orthorhombic SnTiCaSrO6 [Pmmm] was studied in BLYP, where its hole effective mass mh* harmonically averaged over directions equals 1.232 m_0.